{"formula": "NiPdSi", "sg": "P-62m, no. 189", "xc": "DFT (r2SCAN)", "unscreened plasma energy of the conduction electrons [eV]": 3.75, "smallest eigenvalue of the unscreened plasma frequency tensor [eV]": 3.59, "lowest volume plasmon energy E_p [eV]": 18.43, "quasi-static Q_LSPR (−ε_1/ε_2) at 633 nm": 0.16, "solar absorptance α_s (opaque) [%]": 45, "T_lum (film thickness 10 nm) [%]": 27}